trigonal EuFeO6Te (P-31c, #163) | r²SCAN+U | mean electron effective mass: 12.00 m_e
monoclinic Cs3Pb2US6 (cesium lead uranium sulfide) (C2/m, #12) | r²SCAN+rVV10 | theoretical least direct gap: 1.48 eV | theoretical band gap with spin-orbit coupling: 1.24 eV
triclinic Fe2HLi3O14P4 (P-1, #2) | r²SCAN+U | volume: 11.4 Å³/atom
CrNiRuAl (F-43m) | DFT (r2SCAN) | formation energy: -0.35 eV/atom